B at the Σ5 (310)[001] symmetric tilt grain boundary of Ir (fcc), interstitial site, solute coverage 1.07 atoms/nm²; PBEsol + Landauer transport (remark: the same calculation in r2SCAN missed its lab check on pure metals' clean boundaries; may not be converged); Δγ_GB (specific resistance change from the clean GB): -0.002 fΩ m²; resistance–area product (RA): 0.782 fΩ m²; electron reflection coefficient R (mean): 61.7 %; area-normalized Landauer conductance: 0.7885 ×10¹⁵ S/m²
L12 Al3Sc Σ5 (210)[001] symmetric tilt boundary with Ti replacing Al, 0.89 at/nm² of solute; LDA + Landauer transport (remark: the same calculation in r2SCAN missed its lab check on pure metals' clean boundaries; what a magnetic solute adds depends strongly on the functional; the functionals differ on the solute's moment; may not be converged; its magnetic state is unsure); Δγ_GB (specific resistance change from the clean GB): 0.48 fΩ m²; resistance–area product (RA): 1.97 fΩ m²; electron reflection coefficient R (mean): 53.2 %; area-normalized Landauer conductance: 0.2702 ×10¹⁵ S/m²
nitrogen-containing Σ = 3 (112)[1-10] symmetrical tilt boundary in face-centred cubic Rh, interstitial site, solute coverage 2.83 atoms/nm²; r2SCAN + Landauer transport (remark: this method missed its lab check on pure metals' clean boundaries; the solute changed the boundary's structure; the functionals differ widely on the added resistance; may not be converged); Δγ_GB (specific resistance change from the clean GB): 0.029 fΩ m²; resistance–area product (RA): 0.396 fΩ m²; electron reflection coefficient R (mean): 47.8 %; area-normalized Landauer conductance: 1.207 ×10¹⁵ S/m²
Ti at the Σ5 (210)[001] symmetric tilt grain boundary of Cu (fcc), solute in place of Cu, solute density per area 3.5 nm⁻²; r2SCAN + Landauer transport (remark: this method missed its lab check on pure metals' clean boundaries; the solute changed the boundary's structure; may not be converged); Δγ_GB (specific resistance change from the clean GB): 0.344 fΩ m²; resistance–area product (RA): 0.485 fΩ m²; electron reflection coefficient R (mean): 36.0 %; area-normalized Landauer conductance: 0.7412 ×10¹⁵ S/m²
bcc Mo Σ9 (114)[1-10] symmetrical tilt grain boundary containing S, interstitial site, solute coverage 1.19 atoms/nm²; PBEsol + Landauer transport (remark: the same calculation in r2SCAN missed its lab check on pure metals' clean boundaries; may not be converged); Δγ_GB (specific resistance change from the clean GB): 0.118 fΩ m²; resistance–area product (RA): 0.957 fΩ m²; electron reflection coefficient R (mean): 54.8 %; area-normalized Landauer conductance: 0.5733 ×10¹⁵ S/m²
P on the Ru site at the Σ3 (111)[1-10] symmetric tilt grain boundary of CsCl-type RuAl, 6.49 at/nm² of solute; PBEsol + Landauer transport (remark: the same calculation in r2SCAN missed its lab check on pure metals' clean boundaries; the functionals differ widely on the added resistance; may not be converged); Δγ_GB (specific resistance change from the clean GB): -0.040 fΩ m²; resistance–area product (RA): 1.46 fΩ m²; electron reflection coefficient R (mean): 67.0 %; area-normalized Landauer conductance: 0.4580 ×10¹⁵ S/m²
interstitial B at the Σ9 (221)[1-10] symmetric tilt grain boundary in CsCl-type NiAl, 1.35 solute atoms per nm²; r2SCAN + Landauer transport (remark: this method missed its lab check on pure metals' clean boundaries; a lower structure may exist; may not be converged); Δγ_GB (specific resistance change from the clean GB): 0.13 fΩ m²; resistance–area product (RA): 1.25 fΩ m²; electron reflection coefficient R (mean): 56.9 %; area-normalized Landauer conductance: 0.4566 ×10¹⁵ S/m²
O atom in an interstitial site of the asymmetric 64° (8 -9 1 12)/(3 2 -5 -18) GB in hcp Ru, stability rank 116 (of 159 sites, from the most stable down) by ML interatomic potential, 0.8 solute atoms per nm² of area; r2SCAN + Landauer transport (remark: this method missed its lab check on pure metals' clean boundaries); Δγ_GB (specific resistance change from the clean GB): 0.070 fΩ m²; resistance–area product (RA): 0.762 fΩ m²; mean electron reflection probability for incidence from the (8 -9 1 12) grain: 55.9 %; mean electron reflection probability for incidence from the (3 2 -5 -18) grain: 57.7 %; area-normalized Landauer conductance: 0.7458 ×10¹⁵ S/m²